## L10 MnPt, Ag_Mn, 1/16 substitution
SevenNet-l3i5 (machine-learned potential) results
remark: doubtful: it relaxed to a cell whose proportions differ from the given one's by over 8%
ΔE_sub: 1.07 eV

## orthorhombic Ag₂CaSe₄Te (space group Imma, No. 74), neutral Te_Ca, 32-atom simulation cell, with respect to the elemental phases
BEEF-vdW results
remark: doubtful: it includes the strain energy of another functional's geometry
E_form: 3.86 eV

## (112̄0) rhombohedral H₅KRb₄ surface (space group R3̄m, No. 166), 8.3 Å slab
SCAN results
CBM depth below vacuum: 0.52 eV

## tetragonal Ga₂S₂Te (space group I4₁md, No. 109), Al_Ga, 1/12 substitution
HSE06 results
theoretical maximum bandgap in the neighbourhood of the Fermi energy: 3.043 eV
theoretical HOMO-LUMO gap: 3.043 eV

## tetragonal Al₃CoNiRh (space group P4mm, No. 99)
MACE-MPA-0 (machine-learned potential) results
frequency of the lowest Γ-point optical mode (negative values denote imaginary frequencies): 117.3 1/cm

## orthorhombic BaO₂Zn (space group Pnma, No. 62), F_O (3-fold site), 1/16 substitution
r2SCAN+D3(BJ)-ATM results
theoretical maximum bandgap in the neighbourhood of the Fermi energy: 2.643 eV
theoretical HOMO-LUMO gap: 0.000 eV

## rhombohedral P₄Rh₄S₃Se (space group R3, No. 146)
BEEF-vdW results
hole effective mass (harmonic mean over directions): 0.454 m₀
median energy of optical transitions: 3.022 eV
formation energy referenced to the P213 phases of RhPSe and RhPS: 11.03 meV/atom

## (010) monoclinic As₄CaIn₂Sr₂ surface (space group C2/m, No. 12), 8.5 Å slab
PBEsol results
average nearest-neighbor distance ⟨d_NN⟩: 2.753 Å
geometric slab thickness excluding atomic radii: 7.620 Å
minimum distance between any two atoms: 2.362 Å